TiZrSe4 [P-4m2, no. 115] | DFT-PBEsol | enthalpy of formation: -0.93 eV/atom
HfAl2BaO6 [P21/m, no. 11] | MACE-MPA-0 (machine-learned potential) | enthalpy of formation: -3.03 eV/atom
MgSiN2 (magnesium silicon nitride) [R-3m, no. 166] | PW91 (remark: doubtful: it includes the strain energy of another functional's geometry) | enthalpy of formation: -0.88 eV/atom
Co3Ru3WTa [P4mm, no. 99] | DFT-r2SCAN | enthalpy of formation: -0.01 eV/atom